Calculated properties

Crystal & Case & Theory & Remark & ZPE correction to the reaction energy (separated reactants → product) [eV] \\
\hline
F-terminated Si0.5Ge0.5(100)-(2×1) surface with one F per dimer atom & etch step F(g) → F (on its neighbour Si), with none of the surface's bonds parted (the first reaction of F• near the Ge-Si back bond of (*Si)2(*SiF)GeF), at a site where one Si atom starts bonded to Si at 2.35, Ge at 2.39, Ge at 2.40, Ge at 2.40 Å, 1.22 nm² cell & r²SCAN+rVV10 & its electronic state is in doubt; one random arrangement of the alloy & 0.05 \\